First-principles data

Crystal, Space group, Case, Theory, Result
ordered GaTe0.5S0.5, "Fmmm, #69", -, r2SCAN, d_max from S to its first coordination shell 2.299 Å
WSnS4 (tungsten tin sulfide), "Imma, #74", -3% (001) biaxial strain, PBEsol, d_max from S to its first coordination shell 2.627 Å; out-of-plane strain ε⊥ for the (001) orientation 2.179 %
ordered Mo0.25W0.75S1.5Se0.5, "Cm, #8", [001] axis strained uniaxially by +1.6%, PBE+D3(BJ), d_max from S to its first coordination shell 2.427 Å; average transverse strain -0.266 %
CrCS, "Pmn21, #31", -, PBEsol, d_max from S to its first coordination shell 1.715 Å